reaction MoO2(acac)2* → MoO(acac)2* + O* on Mo(321) precovered with 5.4 CH3 per nm², 1.67 nm² cell, acac: acetylacetonate; rev-vdW-DF2 (remark: the barrier may be far too high, as the path may not begin at the reactant's lowest pose; the layer rearranges into a higher form than its reference, and a lower one may exist; the search may have missed a lower arrangement of the layer); Mo-O distance in the transition state (breaking bond): 2.54 Å; magnitude of the transition state's imaginary frequency (rigid slab): 80 cm-1; net Bader charge on the adsorbate in the transition state: -2.66 e; zero-point correction to the forward barrier: 0.03 eV